formula  space group  functional  calculated least direct gap [eV]
Cs2NiP2  Cmcm  HSE06  1.94